orthorhombic Ru2IrNi in Pmm2, No. 25
functional: HSE12s+SOC
calculated VBM–CBM gap: 0.00 eV

Li2Ba2PAs in P-6m2
functional: B1WC
calculated VBM–CBM gap: 1.69 eV

monoclinic CoAsO4 in C2/m, No. 12, at 6 GPa
functional: evGW0@PBEsol
calculated VBM–CBM gap: 2.87 eV

trigonal RbLiZnO2 in P3m1, No. 156, at the lattice parameters of KLiZnO2
functional: HLE17
calculated VBM–CBM gap: 3.02 eV

β-cristobalite silicon dioxide in I-42d, No. 122, +1.6% (001) biaxial strain, out-of-plane dimension fixed
functional: MS2
calculated VBM–CBM gap: 6.11 eV
experimental value: unstrained SiO2 (phase not stated): band gap 9.0 eV (indirect)

HgHfCl6 in R-3
functional: PBEsol
calculated VBM–CBM gap: 2.15 eV

monoclinic Cs3TlIn2O6 in C2/m, No. 12
functional: PBEsol
calculated VBM–CBM gap: 1.60 eV

tetragonal RbAgMgCl4 in I4mm, No. 107
functional: optB88-vdW
calculated VBM–CBM gap: 2.45 eV